Calculated properties

single Rh-for-Al substitution 2.2 Å under the mixed Al–Ir termination of IrAl(110) / rev-vdW-DF2 / height of Rh above the clean surface's top atoms: -2.21 Å / displacement of Rh from the lattice site: 0.04 Å / distance from Rh to the nearest Ir: 2.56 Å / distance from Rh to the nearest Al: 2.97 Å / Bader charge of Rh: -0.06 e / largest displacement of a host atom: 0.10 Å
one Rh atom replacing one Si atom 4.4 Å under the Si-terminated (112) face of MoSi2 in its tetragonal form / rev-vdW-DF2 / height of Rh above the clean surface's top atoms: -4.14 Å / displacement of Rh from the lattice site: 0.23 Å / distance from Rh to the nearest Si: 2.51 Å / distance from Rh to the nearest Mo: 2.61 Å / Bader charge of Rh: -0.69 e / largest displacement of a host atom: 0.18 Å